With PBEsol, we obtain for FeCu2Au (R-3m, rhombohedral) (on the lattice of FePd2Au) (remark: doubtful: the k-mesh, or the interpolation on it, may be too coarse) a magnetocrystalline anisotropy energy (MAE, easy axis positive) of 0.024 meV per atom and a MAE per unit volume (positive for easy-axis anisotropy) of 0.269 MJ/m³. Calculations on CuFeBi (P4/nmm, tetragonal) with LDA (remark: doubtful) yield a magnetocrystalline anisotropy energy (MAE, easy axis positive) of -0.387 meV per atom and a MAE per unit volume (positive for easy-axis anisotropy) of -3.837 MJ/m³. Calculations on Mn2AuCuN (P4/mmm, tetragonal) with PBEsol (remark: doubtful) yield a magnetocrystalline anisotropy energy (MAE, easy axis positive) of 0.008 meV per atom and a MAE per unit volume (positive for easy-axis anisotropy) of 0.112 MJ/m³. Calculations on Mn2IrNi3Ga2 (P-4m2, tetragonal) with PBEsol (remark: doubtful) yield a magnetocrystalline anisotropy energy (MAE, easy axis positive) of 0.034 meV per atom and a MAE per unit volume (positive for easy-axis anisotropy) of 0.442 MJ/m³.